DFT results

When an m-Hf0.5Zr0.5O2 (101) slab in vacuum (P21/c, 8 cation layers) (cations ordered in alternating Hf and Zr planes, 3 H2O per surface, in-plane cell area 41 Å²) is calculated with r2SCAN+rVV10 (remark: not checked against measurements), the mean nearest-neighbor cation–anion distance in cation layer 1 from the surface (two-face average) is 2.103 angstrom, the mean nearest-neighbor cation–anion distance in cation layer 2 from the surface (two-face average) is 2.137 angstrom, the mean nearest-neighbor cation–anion distance in cation layer 3 from the surface (two-face average) is 2.133 angstrom and the mean nearest-neighbor cation–anion distance in cation layer 4 from the surface (two-face average) is 2.132 angstrom.

When a polar o-phase (Pca21) ZrO2 (011) film with 6 layers of metal ions and vacuum on both sides (polar c axis, bare surfaces) is calculated with r2SCAN+rVV10 (remark: not checked against measurements; it may have no barrier to the lower form; only metastable), the mean metal–ligand bond distance ⟨d⟩ in metal layer 1 numbered from the positive polar face is 2.043 angstrom, the mean metal–ligand bond distance ⟨d⟩ in metal layer 2 numbered from the positive polar face is 2.129 angstrom, the mean metal–ligand bond distance ⟨d⟩ in metal layer 3 numbered from the positive polar face is 2.131 angstrom, the mean metal–ligand bond distance ⟨d⟩ in metal layer 4 numbered from the positive polar face is 2.140 angstrom, the mean metal–ligand bond distance ⟨d⟩ in metal layer 5 numbered from the positive polar face is 2.134 angstrom and the mean metal–ligand bond distance ⟨d⟩ in metal layer 6 numbered from the positive polar face is 2.092 angstrom.

We ran r2SCAN+rVV10 on a freestanding anatase-phase (I41/amd) TiO2 nanosheet with (100) faces and 8 cation layers (2×1 cell of area 72 Å², 3 O added to each side in a peroxo configuration) (remark: not checked against measurements) and found that its mean nearest-neighbor cation–anion distance in cation layer 1 from the surface (two-face average) is 1.929 angstrom, its mean nearest-neighbor cation–anion distance in cation layer 2 from the surface (two-face average) is 1.961 angstrom, its mean nearest-neighbor cation–anion distance in cation layer 3 from the surface (two-face average) is 1.941 angstrom and its mean nearest-neighbor cation–anion distance in cation layer 4 from the surface (two-face average) is 1.946 angstrom.

When a substrate-free (0001) slab of 4 cation planes cut from hexagonal La2O3 (space group P-3m1) (indexed using lattice parameters 3.9, 3.9 and 6.1 Å, 2×2 simulation cell, 1 NH3 per 53 Å² added to each of the two surfaces) is calculated with r2SCAN+rVV10 (remark: not checked against measurements), the mean nearest-neighbor cation–anion distance in cation layer 1 from the surface (two-face average) is 2.452 angstrom and the mean nearest-neighbor cation–anion distance in cation layer 2 from the surface (two-face average) is 2.450 angstrom.